Computed values

| Crystal | Space group | System | experiment | Method | Remark | Result |
|---|---|---|---|---|---|---|
| Al6P5As | Pm | - | - | GGA-PBEsol | - | theoretical smallest direct gap 1.331 eV |
| Nb3N5 | Cmcm | - | - | GGA-PBE | - | volume 13.0 Å³/atom |
| Hf$_5$CN$_4$ | R$\bar{3}$m, rhombohedral | uniaxial strain ∥ [1$\bar{1}$00]: -0.75% | - | PET-MAD-S 1.6 (machine-learned potential) | - | energy relative to the unstrained cell 0.728 meV/atom; uniaxial stress, positive in tension -2.490 GPa |
| Ti2IrCu | P21/m | - | - | DFT-LDA | - | formation energy -0.37 eV/atom |
| K$_2$TaNbO$_6$ | P4/mmm, tetragonal | ε = +2.4% along [001], all other strain components zero | - | GGA-PBE | without LO-TO splitting | highest zone-center phonon frequency 697 cm-1 |
| VNbO$_4$ | Pc, monoclinic | - | - | GGA-PBEsol | - | volume 10.8 Å³/atom |
| V$_2$AlO$_4$ | I4$_1$/amd, tetragonal | -1.5% (001) biaxial strain | - | GGA-PBEsol | doubtful | density of states within about 0.4 eV of the Fermi level 0.373 states/eV per atom |
| WMoN$_2$ | Imm2, orthorhombic | - | - | r²SCAN | - | density 12.55 g/cm³; mean distance to the nearest neighbour 2.168 Å |
| LiVO$_2$ | R$\bar{3}$m, rhombohedral | uniaxial strain ∥ [0001]: -1% | - | revPBE | - | density of states within about 0.2 eV of the Fermi level 0.530 states/eV per atom; mean Fermi velocity 2.845 10⁵ m/s |
| PdAu$_7$ | Cmmm, orthorhombic | - | - | GGA-PBEsol | - | volume 16.9 Å³/atom |
| Sc$_2$Ga$_3$BN$_6$ | Cm, monoclinic | - | - | WC | doubtful: it includes the strain energy of another functional's geometry | formation energy -1.07 eV/atom |
| CoTe | Cmcm | - | CoTe (NiAs type, P63/mmc): formation enthalpy -37.6 kJ/mol (298 K) | MACE-MPA-0 (machine-learned potential) | - | formation energy -0.08 eV/atom |
| CSi$_4$ | R3m, rhombohedral | - | - | GGA-PBEsol | - | density of states within about 0.2 eV of the Fermi level 0.166 states/eV per atom |
| Pb$_2$ZnF$_6$ | I4/mmm, tetragonal | - | - | rVV10 | - | volume 14.2 Å³/atom |
| InGa$_3$Sb$_4$ | R3m, rhombohedral | at 2 gigapascals | - | GGA-PBE | - | volume 30.3 Å³/atom |
| LuSnPBr | R3m, rhombohedral | uniaxial strain ∥ [0001]: -0.75% | - | rVV10 | - | volume 27.9 Å³/atom |